Simulation summary

Crystal  Space group  Method  ΔHf [eV per atom]
Ti3GeO8  P-4m2, no. 115  r²SCAN  -2.92
Cd2BaO3  Immm, no. 71  HSE  -1.48